Simulation summary

- Ba8PN2 (#12): r2SCAN+rVV10 elastic constant (C46) 1.1 GPa